With r²SCAN+rVV10 with HSE06 band edges, we obtain for a ZnAl2Te4 (100) [I-4]/PbSe (100) [Fm-3m] stack (remark: this method missed its lab check) a conduction offset (film less substrate) of 0.27 eV.

With r²SCAN, we obtain for Sr3Ir2O9 [R-3c, #167] a quadrupole coupling size (Ir) of 16.3 MHz and a highest NQR line (Ir) of 8.15 MHz.

With r²SCAN with HSE06 band edges, we obtain for Hf on Ta's site in Ta3N5 [Cmcm] (site 4c at 0 0.2 0.25, in equilibrium with the phases into which the crystal would decompose) a formation energy with Fermi level at valence band top (charge +3) of -0.87 eV, a formation energy with Fermi level at valence band top (charge +2) of 0.14 eV, a formation energy with Fermi level at valence band top (charge +1) of 1.42 eV and a formation energy with Fermi level at valence band top (charge -1) of 1.84 eV.

With HSE06+SOC, we obtain for naldrettite (Pd2Sb) a undoped Seebeck coefficient (a, 900 K) of 4 μV/K, a undoped Seebeck coefficient (b, 300 K) of 2 μV/K and a undoped Seebeck coefficient (b, 600 K) of 7 μV/K.

With HSE, we obtain for a N-for-As substitution in IrSbAs [P2_1/c, #14] a transition level above valence band (+1/0) of 0.05 eV and a transition level below conduction band (+1/0) of 1.22 eV.

Calculations on KFe3Cl8 [C2/m, #12] with HSE yield a calculated band gap of 0.49 eV.

Calculations on interstitial H in Hg2P2O7·2H2O [P-1, #2] with r²SCAN with HSE06 band edges yield a transition level above valence band (+1/0) of 2.94 eV and a transition level below conduction band (+1/0) of 0.84 eV.

With GW (G0W0 from r²SCAN), we obtain for ThNI [P4/nmm] a calculated band gap of 4.00 eV.